DFT results

[LDA] HfTiCN (R3m): density of states within about 0.2 eV of the Fermi level = 0.311 states/eV per atom, mean Fermi velocity = 6.464 10⁵ m/s
[vdW-DF-C09] TiSrO₂ (R3m), constrained to the SrZrO₂ lattice: density of states within about 0.2 eV of the Fermi level = 0.673 states/eV per atom, mean Fermi velocity = 1.789 10⁵ m/s